Calculated properties

compound	system	method	remark	co-adsorption energy of both molecules before reaction (negative if bound) [eV]	reaction energy (from the separated reactants to the separated products) [eV]	reaction energy (from the separated reactants to the adsorbed products, before desorption) [eV]	desorption energy of the gaseous product [eV]
α-cristobalite SiO<sub>2</sub>(101) with a surface F concentration of 4.9 × 10¹⁴ atoms/cm²	etch step (*O)2SiF2 + HF(g) + NH3(g) → (*O)SiF3 + *OH + NH3(g) (HF breaking the Si-O back bond, with NH3 as the proton's relay; once the site has reacted with 1 HF), 1.63 nm² surface cell	HSE06-D3(BJ)//r²SCAN+rVV10 with a CCSD(T) cluster correction	not checked against measurements	-0.89	-0.26	-1.03	0.77